First-principles data

Compound	Space group	Theory	Remark	Highest Γ-point phonon frequency [cm^-1]
LiAl(CN2)2	I-42d	r²SCAN+D4	without LO-TO splitting	2322